{"compound": "yttrium silicide (YSi2)", "space_group": "Cmcm", "method": "HSE06", "remark": "doubtful: it includes the strain energy of another functional's geometry", "energy of formation [eV per atom]": -0.53}
{"compound": "zinc silver tin sulfide (ZnAg2SnS4)", "space_group": "I222", "method": "AM05", "energy of formation [eV per atom]": -0.29}